First-principles data

- double perovskite strontium zinc tungstate (space group P2₁/c), +2% biaxial strain parallel to (001): DFT-LDA first-shell O bond distance (max.) 2.134 Å, εzz (z normal to the (001) plane) -2.025 %
- LiCH₃O₃ (space group Pna2₁): MACE-MPA-0+D3(BJ) (machine-learned potential) E_f -1.42 eV per atom
- zinc(II) oxide (space group R3̄m), at the lattice parameters of NiO: DFT-LDA (remark: doubtful) hole effective mass (harmonic mean over directions) 0.685 m_0 [observed: unstrained ZnO (wurtzite, P63mc): hole mass = 0.59 m_e]
- SnWO5 (space group Pm), -1.6% biaxial strain in the (001) plane: GGA-PBEsol volume 13.2 Å^3/atom
- W₃AlMo₂N₆ (space group Cm), shear strain of +0.75% between the [001] and [010] directions: PET-MAD-S 1.6 (machine-learned potential) strain-induced change in total energy 0.333 meV/atom, shear component of the stress tensor 1.441 GPa
- aluminum nitride, shear strain of +0.75% between the [0001] and [11̄00] directions: AM05 strain-induced change in total energy 0.206 meV/atom, shear component of the stress tensor 0.844 GPa
- 4H-copper, +1.5% uniaxial deformation along [112̄0]: EAM (force field) lowest zone-center optical phonon frequency (negative if imaginary) 74.01 cm⁻¹
- orthorhombic barium hydride: r²SCAN E_f -0.64 eV per atom [observed: formation enthalpy = -40.8 kcal/mol (298 K)]